[DFT (PBEsol)] YAlO3 in Imma, Zr substituting for Y, 1 in 8 (remark: doubtful): maximum site-projected spin moment = 0.330 μ_B